CaMnF₆ (R3̄) (-1.5% [0001] uniaxial strain) was studied in TM, where its largest local spin magnetic moment μ_spin equals 2.669 μB.

CeAu₂Si₂ (I4/mmm) was studied in DFT-r2SCAN, where its density of states N(E) averaged over approximately E_F ± 0.2 eV equals 0.998 states/eV per atom, its spin polarization around the Fermi energy equals 72.81 % and its largest local spin magnetic moment μ_spin equals 0.959 μB. Experiment gives it an ordered moment of 1.29 μB (for Ce, neutron diffraction).

MnCoRuSn (Pmmm) was studied in SCAN+rVV10 (remark: doubtful: it includes the strain energy of another functional's geometry), where its mixing energy relative to MnCo₂Sn and MnRu₂Sn in the P4/mmm structure equals 24.61 meV atom⁻¹.

Ga₄AlN₅ (I4̄m2) (same cell size and shape as In₄AlN₅) was studied in DFT-HSE06, where its calculated bandgap equals 1.55 eV. As measured, Al0.2Ga0.8N (alloy, P63mc) has an optical gap of 3.88 eV (film, 298 K, n-type, on sapphire, transmission cut-off near 320 nm, optical transmission).